| crystal | space group | system | method | remark | surface energy [J m⁻²] | lab value |
|---|---|---|---|---|---|---|
| trigonal Cd1 Hg2 Se1 Te2(11-20) slab | #156 | t_film = 6.9 Å | DFT (PBE) | - | 0.2 | - |
| cubic Co1 Ti1(110) slab | #221 | t_film = 12.5 Å | optB88-vdW | doubtful: it includes the strain energy of another functional's geometry | 1.9 | - |
| monoclinic N3 Nb1 Ti2(100) slab | #12 | t_film = 6.5 Å | DFT (PBEsol) | doubtful: it includes the strain energy of another functional's geometry | 1.5 | - |
| omega-Ti(11-20) slab | - | t_film = 9.0 Å | PET-OMat-S (machine-learned potential) | - | 1.8 | Ti (phase not stated): mean surface energy 1.69 J/m² (at melting point) |
| monoclinic Rh1 Ru1(100) slab | #5 | t_film = 9.1 Å | PET-OMAD-S (machine-learned potential) | - | 3.0 | - |
| PdTe2 | Pa-3 | (001) surface, 13.5 Å film | MACE-MPA-0 (machine-learned potential) | - | 0.2 | - |
| theta-Al2O3 | C2/m | (100) surface, 11.6 Å film | DFT-LDA | doubtful: it includes the strain energy of another functional's geometry | 1.2 | Al2O3 (phase not stated): mean surface energy 0.905 J/m² (polycrystal) |
| orthorhombic C1 Mo2(010) slab | #60 | t_film = 9.1 Å | BLYP | doubtful: it includes the strain energy of another functional's geometry | 2.4 | - |